Simulation summary

According to HSE06+D3(BJ), the sulfur vacancy with an added hydrogen atom near the interface of amorphous Al$_2$O$_3$ deposited on monolayer MoS$_2$ (1.5 Å into the monolayer MoS2 from interface 1) (remark: one site in one model; this method missed its lab check) has an isotropic Mo-95 hyperfine coupling of the atom with the most spin (charge state -2) of 58.8 MHz.